We ran RPBE ΔSCF on r2SCAN+rVV10 geometries on a surface Ni atom (bonded to 4 Si, and to Cl of the adsorbate; 0.1 Å above the adsorbate-free surface's top heavy atom; one of 2 alike) beside reacted MoCl5 (split into Cl4Mo (on Ni and Si) and Cl (on Si)) on clean NiSi(010) surface (indexed in Pnma with b as the shortest axis) (θ = 0.89 nm⁻²) (remark: its lab check passed, but had no case like this; the thin slab distorts; the surface is metastable, as it has a lower form; other products may be lower) and found that its E$_{B}$(Ni 2p3/2) − E$_{B}$(substrate Ni 2p3/2) is -0.92 eV.